Simulation summary

r2SCAN+U predicts that Ba3NiTa2O9 [P-3m1] has a formation energy from the elements of -3.14 eV atom⁻¹. r2SCAN+rVV10 predicts that Cl₆NaScSr [P3̄1c] has an electric field gradient Vzz at Cl of 5.25 ×10²¹ V/m², a η of the EFG at Cl of 0.98, a Cl NQCC (absolute value) of 10.4 MHz and a position of the highest-frequency peak in the chlorine NQR spectrum of 5.95 MHz. DFT (r2SCAN) gives Al₁₁SiZr₄ [Pmmm] an ε″ (interband, 0.5 eV) of 36, an ε″ (interband, 0.75 eV) of 24, an ε″ (interband, 1 eV) of 28, an ε″ (interband, 1.25 eV) of 26, an ε″ (interband, 1.5 eV) of 27 and an ε″ (interband, 2 eV) of 32. DFT (r2SCAN) predicts that CoP₂Ta [Pnma] has a DOS at EF of 0.43 per eV per atom. DFT (r2SCAN) predicts that AsAuC₂Zr₄ [P6̄m2] has a calculated band gap with SOC of 0.00 eV. DFT (r2SCAN) gives Y4Ni2Ge4Bi [C2/m] an electric field gradient Vzz at Ni of 1.65 ×10²¹ V/m², a η of the EFG at Ni of 0.44, a Ni NQCC (absolute value) of 6.47 MHz, a position of the highest-frequency peak in the nickel NQR spectrum of 3.34 MHz, an electric field gradient Vzz at Bi of -66.5 ×10²¹ V/m² and a η of the EFG at Bi of 0.49. r2SCAN+rVV10 gives BaSb₂ [Pc] a Ba 5p orbital occupancy per atom of 6.0, a barycentre of the filled part of the Ba 5p band referenced to the valence band edge Ev of -13.79 eV, a Sb 5s orbital occupancy per atom of 1.8, a barycentre of the filled part of the Sb 5s band referenced to the valence band edge Ev of -8.95 eV, a Sb 5p orbital occupancy per atom of 3.8 and a barycentre of the filled part of the Sb 5p band referenced to the valence band edge Ev of -2.25 eV. DFT (r2SCAN) predicts that Ca8AgGa2 [C2/m] has an elastic stiffness constant C11 of 37.9 GPa, an elastic stiffness constant C12 of 19.0 GPa, an elastic stiffness constant C13 of 15.3 GPa, an elastic stiffness constant C22 of 53.0 GPa, an elastic stiffness constant C23 of 20.5 GPa and an elastic stiffness constant C33 of 43.1 GPa.